First-principles data

At the r2SCAN+rVV10 level, orthorhombic C₄H₈BrNO₂ (space group P2₁2₁2₁) shows a 2p-projected electron count per C site in the occupied bands of 2.6, a carbon 2p band centre (filled states only, valence band top at zero) of -5.05 eV, a 1s-projected electron count per H site in the occupied bands of 0.6, a hydrogen 1s band centre (filled states only, valence band top at zero) of -5.52 eV, a 2p-projected electron count per O site in the occupied bands of 4.4 and an oxygen 2p band centre (filled states only, valence band top at zero) of -3.64 eV.